formula; symmetry; method; remark; result
potassium silver rhodium fluoride (KAg2RhF6); R-3, No. 148; TASK; -; calculated smallest direct gap 2.634 eV
Pd2Sn2Se5S; Cm, No. 8; LDA; doubtful: it includes the strain energy of another functional's geometry; energy of formation -0.29 eV per atom